Calculated properties

With SevenNet-l3i5 (machine-learned potential), we obtain for GaAlP2 [Pmn21] a formation energy per atom of -0.54 eV/atom.

Calculations on Ba2O9SrTi3 [No. 25] with r²SCAN (remark: doubtful: it includes the strain energy of another functional's geometry) yield a formation energy per atom of -3.43 eV/atom.

With GGA-PBE, we obtain for HfPb3S9Sn2 [No. 65] (remark: doubtful: it includes the strain energy of another functional's geometry) a formation energy per atom of -0.38 eV/atom.

With PET-OMAD-S (machine-learned potential), we obtain for Cs4Si3Te3 [Fmm2] a formation energy per atom of -0.37 eV/atom.

With revPBE+D3(BJ), we obtain for La2N2S2Sn [No. 187] a formation energy per atom of -0.99 eV/atom.

Calculations on LiZn [No. 123] with MS2 yield a formation energy per atom of -0.10 eV/atom.

Calculations on CCrHfSi [No. 160] with r²SCAN (remark: doubtful: it includes the strain energy of another functional's geometry) yield a formation energy per atom of -0.23 eV/atom.

With GGA-PBE, we obtain for NbMoS3Se [P3m1] (remark: doubtful: it includes the strain energy of another functional's geometry) a formation energy per atom of -0.85 eV/atom.